Computed values

r2SCAN on HSE06 geometries predicts that the complex formed by Ga replacing Si and vanadium replacing Si in 4H-SiC (4H polytype, charge -1, spin 1/2, on the hexagonal site of Si and the quasi-cubic site of Si, about Cs symmetry, nucleus: C with 2 Si at 1.84 Å, 1 V at 1.92 Å and 1 Ga at 2.02 Å, 1.92 Å from the atom with the most spin) (remark: in a test radical the isotropic part was over 25% off the all-electron value) has an isotropic ¹³C hyperfine coupling constant of -21.4 MHz and an anisotropic ¹³C HFC A_aniso (A∥ = A_iso + 2A_aniso) of -2.45 MHz.
DD-PBE0 on HSE06 geometries gives a Zn substitutional in cubic diamond (C) (charge -1, spin 1/2, about C3v symmetry, nucleus: C with 3 C at 1.49 Å and 1 Zn at 1.85 Å, with the most spin) an isotropic ¹³C hyperfine coupling constant of 79.7 MHz, an anisotropic ¹³C HFC A_aniso (A∥ = A_iso + 2A_aniso) of 50.9 MHz and a Voronoi atomic spin population ρ of 0.414 electrons.